Computed values

At the r2SCAN meta-GGA level, Zr3Ru4Al [R-3m, No. 166] shows a formation energy from the elements of -0.75 eV/atom.